According to PET-MAD-S 1.6 (machine-learned potential), the tetragonal Mg$_{3}$Au$_{2}$In (101) surface in P4/mmm (film 9.5 angstroms in thickness) has a surface energy of 0.98 J/m2. According to r2SCAN+rVV10, orthorhombic MgPtPdAu in Pmmm has a density of states within about 0.4 eV of the Fermi level of 0.542 states/eV per atom. According to r2SCAN meta-GGA, tetragonal Ta$_{4}$Ir$_{5}$ in I4/mmm has a density of 19.72 g/cm³, a mean distance to the nearest neighbour of 2.698 Å and a mean distance from Ta to its 12 nearest neighbours of 2.861 Å. At the BEEF-vdW level, Ca4CuAg3Co2O4S4 in C222 (remark: doubtful: it includes the strain energy of another functional's geometry) shows a formation energy of -1.29 eV/atom. At the r2SCAN meta-GGA level, a neutral Pt vacancy (site 2 of 2) in WPt3 in Pmmn (32-atom cell) shows a mean outward shift of the defect site's first shell of neighbours of -0.064 Å and a largest shift of a host atom of 0.128 Å. According to HSE06 hybrid DFT, the rhombohedral BaHfS$_{3}$ (10$\bar{1}$0) surface in R$\bar{3}$c (film 8.1 angstroms in thickness) has a theoretical band gap of 2.86 eV. According to DFT (PBEsol), the tetragonal Ti$_{2}$WSi$_{2}$ (101) surface in P4/mbm (film 10.6 angstroms in thickness) has a surface energy of 2.74 J/m2. According to r2SCAN+D3(BJ)-ATM, N substituting for O (site 2 of 2) in Y3VO6 in R-3 (1 in 24) has a net spin moment of the cell of 7 μB and a largest spin moment on one atom of 1.671 μB. At the rev-vdW-DF2 level, the tetragonal YAg$_{8}$ (110) surface in I4/mmm (film 12.4 angstroms in thickness) shows a work function of 4.40 eV. According to PET-OMat-S (machine-learned potential), the orthorhombic NiAgIn$_{2}$ (010) surface in Imm2 (film 6.5 angstroms in thickness) (remark: doubtful: the cell's symmetry or starting geometry may have kept it from a lower structure) has a surface energy of 0.76 J/m2. According to HISS, a neutral Sn-site vacancy (VSn) (site 2 of 2) in tetragonal La$_{8}$Sn$_{5}$Te in I$\bar{4}$ (calculated in a cell of 28 atoms) has a density of states within about 0.4 eV of the Fermi level of 0.780 states/eV per atom. According to rVV10, a Cu atom occupying a Pb lattice site (CuPb) in rhombohedral BaPb$_{2}$C$_{2}$O$_{6}$F$_{2}$ in R$\bar{3}$m (1 of 8 replaced) has a substitution energy of 2.96 eV. According to r2SCAN meta-GGA, orthorhombic Hf$_{4}$Zr$_{2}$AlAs$_{2}$ in Amm2 has a formation energy of -0.71 eV/atom. According to r2SCAN meta-GGA, a N atom occupying an O lattice site (NO) (next to 1 Ti) in monoclinic K$_{2}$Ti$_{2}$O$_{5}$ in C2/m (1 of 20 replaced) has a substitution energy of 5.50 eV. At the DFT (PBEsol) level, a neutral Cu antisite on the Ir site (CuIr) (site 2 of 3) in orthorhombic La$_{4}$Ir$_{3}$Cu in Pmm2 (calculated in a cell of 32 atoms) shows a density of states within about 0.4 eV of the Fermi level of 0.614 states/eV per atom. At the DFT (PBEsol) level, a Li atom occupying an Au lattice site (LiAu) in orthorhombic Sc$_{5}$Co$_{2}$Au in Fmmm (1 of 4 replaced) shows a density of states within about 0.4 eV of the Fermi level of 1.027 states/eV per atom.